Ni2GeSi (space group P21) by RPBE => density of states N(E) averaged over approximately EF ± 0.2 eV 0.360 states/eV per atom
ZrNbN2 (space group #187), with the lattice vectors of TiNbN2 by DFT-r2SCAN => density of states N(E) averaged over approximately EF ± 0.2 eV 0.337 states/eV per atom, Fermi velocity averaged over the Fermi surface 4.800 10⁵ m/s
Zr5CP4 (space group R-3m), at 6 GPa by DFT-PBEsol => density of states N(E) averaged over approximately EF ± 0.2 eV 0.374 states/eV per atom
HfTiSe2Te2, sheet by DFT-PBEsol => density of states N(E) averaged over approximately EF ± 0.2 eV 0.271 states/eV per atom